{"formula": "GeK2Sb2Sn", "sg": "P3m1, trigonal", "case": "(1+1) SL", "xc": "r²SCAN", "conduction-band effective mass [mₑ]": 0.19}
{"formula": "Na2AuAs", "sg": "Cmcm", "xc": "GGA-PBE", "formation energy [eV atom⁻¹]": -0.50}